Simulation summary

DFT-LDA predicts that rocksalt ZnO with 1 Zn replaced by Be in a supercell of 16 formula units (sp. gr. R3m, zero-stress lattice held fixed, one domain at 0 K, pseudocubic a, b, c from shortest to longest) (remark: the same calculation in r2SCAN+rVV10 missed its lab check) has a lowest principal value of the static dielectric constant κ of 23.0, a second-largest principal static dielectric constant of 24.0 and a largest principal component of the total (electronic + ionic) static dielectric tensor of 24.0.